{"formula": "MoSTe", "case": "2D slab", "xc": "r²SCAN", "valence band maximum below the vacuum level [eV]": 5.34}
{"formula": "rhombohedral CdIn4As4Se", "sg": "R3m", "case": "(11-20) facet, 4.3 Å film", "xc": "PBEsol", "valence band maximum below the vacuum level [eV]": 5.17}